Simulation summary

BiY2P3 (space group P-6m2) | DFT (PBEsol) (remark: doubtful) | density of states N(E) averaged over approximately E_F ± 0.2 eV: 0.170 states/eV per atom